First-principles data

Cs2NaInI4 (space group P2/m, no. 10), +3% biaxial strain in the (001) plane; r²SCAN; lowest zone-center optical phonon frequency (negative if imaginary): 11.71 cm⁻¹; mean high-frequency relative permittivity: 3.343; polarization-averaged long-wavelength refractive index: 1.829
SrSn4Se5 (space group Immm), -1% uniaxial strain along [010]; PBEsol; lowest zone-center optical phonon frequency (negative if imaginary): 38.42 cm⁻¹